Formula; Space group; Case; Theory; Result
Na2Au3Sn5; No. 36; -; phonons alone in r2SCAN, at 300 K; electron MFP at 300 K from r²SCAN 7.5 nm
Cu2GaAlSe2S2; No. 5; -; ensemble Monte Carlo (on r2SCAN's valleys corrected by HSE06); "average electron transit velocity for the first 50 nm traveled in a 100 kV/cm field 2.60 10⁷ cm/s; electron drift velocity vd at E = 100 kV/cm 1.11 10⁷ cm/s"
Mn3AlC; Pm-3m; -; PBEsol, at 300 K with vibrations; V(300 K) from PBEsol including phonons 10.73 Å³/atom
MgCd2ZnSe4; No. 82; -; Boltzmann equation in r2SCAN+rVV10; "fraction of the phonon thermal conductivity carried by interband tunneling at 300 K (r2SCAN BTE) 1.79 %; max-to-min anisotropy ratio of the phonon thermal conductivity at 300 K from r²SCAN BTE calculations 1.09; smallest principal value of the lattice thermal conductivity tensor at 300 K from the Boltzmann transport equation with r²SCAN 4.80 W/mK; mean phonon Γ/ω at 300 K (r2SCAN BTE) 1.48 %; average lattice thermal conductivity at 300 K from the Boltzmann transport equation with r2SCAN 5.07 W/mK"
Pt3ZnB; No. 166; (01-18) slab; DFT-r2SCAN; work function Φ 5.09 eV
ordered Hf0.75Ti0.25N; No. 166; -; DFT-r2SCAN; electrical resistivity of a square nanowire 8 nm wide at 300 K (r2SCAN) 31.5 μΩ cm
Na4PbBi3; Pmma; (100) surface; r2SCAN+rVV10; surface energy per unit area 0.42 J m-2
Nb4CoSi; No. 124; -; DFT-r2SCAN; "r2SCAN Fermi-surface spread of the superconducting gap Δk, including any spin-orbit correction 33 %; London magnetic penetration depth of the defect-free crystal (r2SCAN plus any SOC correction) 95 nm; ξ_clean (r²SCAN, incl. spin-orbit coupling correction, if any) 27 nm; r2SCAN λ⟨ω²⟩ with spin-orbit correction where applied 337 meV²; ω_log 19.0 meV"